{"compound": "ZrO₂(1̄11) (monoclinic, clean surface)", "system": "ordered monolayer of the alcohol C4H10O (R-OH → RO* + H*, R = butyl, H* on a surface anion), molecules packed at 2.25 per nm², 1 to a cell", "method": "BEEF-vdW on rev-vdW-DF2 geometries", "remark": "this kind of calculation missed its lab check; such changes were mostly too negative", "change in work function on coating (the step in the vacuum level, with no band bending) [eV]": -0.72}
{"compound": "bare SnO₂(110) in the rutile structure", "system": "ordered monolayer of C6H6O (R-OH → RO* + H*, R = phenyl, H* on a surface anion), molecules packed at 3.11 per nm², 2 to a cell", "method": "rev-vdW-DF2", "remark": "this kind of calculation missed its lab check; sensitive to the slab's thickness; such changes were mostly too negative", "change in work function on coating (the step in the vacuum level, with no band bending) [eV]": -1.24}
{"compound": "bare (101) surface of anatase TiO₂", "system": "ordered monolayer of the phosphonic acid C7H9O3P (R-PO(OH)2 → RPO3H* + H*, R = benzyl, H* on a surface anion), molecules packed at 2.58 per nm², 1 to a cell", "method": "BEEF-vdW on rev-vdW-DF2 geometries", "remark": "this kind of calculation missed its lab check; such changes were mostly too negative; protons moved, so the layer isn't quite the equation's product", "change in work function on coating (the step in the vacuum level, with no band bending) [eV]": -0.36}
{"compound": "clean NiAl(110) surface", "system": "ordered monolayer of the phosphonic acid C6H7O3P (R-PO(OH)2 → RPO3* + H2, R = phenyl), molecules packed at 4.33 per nm², 2 to a cell", "method": "r2SCAN+rVV10 on rev-vdW-DF2 geometries", "remark": "this kind of calculation missed its lab check; such changes were mostly too negative", "change in work function on coating [eV]": -2.33}